Crystal & Case & Functional & Remark & O 1s core-level shift (CLS) from the mean O binding energy in the pristine film [eV] \\
\hline
a-InGaZnO$_{4}$ at a low density of 5.53 g/cm³ & O atom (neighbours Ga at 1.85 Å (which has 4 O), Zn at 1.92 Å (4 O), In at 2.14 Å (5 O), Zn at 2.42 Å (3 O); 2.54 Å from the defect) at an O vacancy (charge 0; the missing O was bonded to 1 Ga and 2 Zn; nearest metals Zn at 1.7 Å, Ga at 1.9 Å, Zn at 2.5 Å, Zn at 3.3 Å and Ga at 3.8 Å) & LAK ΔSCF on r2SCAN geometries & not checked against measurements; a learned potential made the glass; it may ionize in a larger cell & 0.20 \\